DFT results

According to PET-OMat-S (machine-learned potential), MoWIr4Si2 (P4/mmm) has a bulk modulus of 282 GPa.
At the MACE-MPA-0 (machine-learned potential) level, Nb4TiC4 (I4/m) shows a bulk modulus of 248 GPa.
According to DFT-PBEsol, MgZnSeTe (R3m) has a bulk modulus of 46 GPa.
At the DFT (r2SCAN) level, thallium antimony ditelluride (R3m) shows a bulk modulus of 30 GPa.
According to PET-OMAD-S (machine-learned potential), Pd5InSb (P4/mmm) has a bulk modulus of 150 GPa.
At the MACE-MPA-0 (machine-learned potential) level, MgNi2O3 (Immm) shows a bulk modulus of 154 GPa.
According to vdW-DF-cx, GeSeS (P-4m2) (remark: doubtful: the cell is unstable against strain in DFT) has a bulk modulus of 31 GPa.
According to DFT-PBEsol, MnFe3In4 (P4/mmm) has a bulk modulus of 103 GPa.
According to DFT-PBEsol, Nb3Mo3Ni2 (P4mm) has a bulk modulus of 219 GPa.
According to PET-OMAD-S (machine-learned potential), Sr3In2Ge4 (C2/m) has a bulk modulus of 43 GPa.
At the PET-OMat-S (machine-learned potential) level, Sr2MgGeN (P21/m) shows a bulk modulus of 37 GPa.
At the DFT (r2SCAN) level, W2Ru (P-3m1) shows a bulk modulus of 309 GPa.
At the MACE-MPA-0 (machine-learned potential) level, MnNi8Pt2Pd (Amm2) shows a bulk modulus of 196 GPa.
At the EAM (force field) level, Pd5Pt (P-62m) shows a bulk modulus of 192 GPa.
According to PET-OMat-S (machine-learned potential), MgCoPb (P4/nmm) has a bulk modulus of 52 GPa.
According to EAM (force field), TaCoNi2 (P4/mmm) has a bulk modulus of 219 GPa.